Computed values

| formula | space group | method | result |
|---|---|---|---|
| Zn3SeTe2 | Cc | HSE06 hybrid DFT | computed lowest direct band-gap energy E_dir 2.172 eV |
| Sr3Lu2O5Te | P4/mmm | HSE06 hybrid DFT | computed lowest direct band-gap energy E_dir 3.239 eV; arithmetic mean of the Voigt and Reuss shear moduli 36.97 GPa; Young's modulus (Voigt–Reuss–Hill average) 98.44 GPa; stiffness matrix element C11 183.1 GPa; stiffness matrix element C12 126.0 GPa; stiffness matrix element C13 55.98 GPa |